Q: What does HSE give for a Si vacancy near the interface of SiO2 on the (11-20) face of 4H-SiC (at a depth of 2.3 Å in the 4H-SiC from interface 1, site bound to 4 C) (remark: one site in one model; this method missed its lab check)?
A: The C-13 isotropic hyperfine constant (A_iso) on the maximum-spin atom, charge state -2 is 57.9 MHz.